Simulation summary

We ran rev-vdW-DF2 on CH2NH2 adsorbed on Mo(110) and found that its d<sub>min</sub>(C–Mo), adsorbate C to surface Mo is 2.28 Å, its d<sub>min</sub>(N–Mo), adsorbate N to surface Mo is 2.23 Å, its largest C-H bond length inside the adsorbate is 1.13 Å, its intra-adsorbate C–N bond length is 1.49 Å and its intra-adsorbate N–H bond length is 1.02 Å.